Calculations on an ordered monolayer of the phosphonic acid C11H25O3P (R-PO(OH)2 → RPO3H* + H*, R = undecyl, H* on a surface anion) on bare (0001) surface of α-Al2O3 (3.41 molecules/nm², 2 per cell) with rev-vdW-DF2 (remark: not checked against measurements; protons moved, so the layer isn't quite the equation's product; includes a rearrangement of the surface) yield a reaction energy per molecule relative to the uncoated surface and gas-phase molecules (negative = favorable) of -4.34 eV and an areal reaction energy ΔE/A (uncoated surface and gas as reference, ΔE < 0 favorable) of -14.8 eV/nm². Calculations on an Al–Ga defect pair (Al(Si)–Ga(Si)) in Si (charge -1, spin 1/2, about C3v symmetry, nucleus: Si with 3 Si at 2.34 to 2.35 Å and 1 Al at 2.41 Å, 4.04 Å from the atom with the most spin, mean of 3 alike) with DFT-HSE06 (remark: the isotropic part lacks core polarization) yield a ²⁹Si isotropic hyperfine coupling constant of -9.67 MHz and an axial component b of the ²⁹Si hyperfine tensor (A∥ = a + 2b) of -2.70 MHz.